Calculated properties

Au5Ag6Zn (001) surface (Immm, No. 71), t_film = 6.0 Å by HSE06 hybrid DFT → calculated energy band gap 0.0 eV
Cs2CeCl6 (0001) surface (P-3m1, No. 164), t_film = 12.0 Å by N12-SX → calculated energy band gap 4.1 eV
ordered Mg0.5Cd0.5S0.5Se0.5 (110) surface (P4/mmm, No. 123), t_film = 10.9 Å by HSE06 hybrid DFT → calculated energy band gap 1.0 eV
HfZrAg (I4mm, No. 107) by HISS → calculated energy band gap 0.0 eV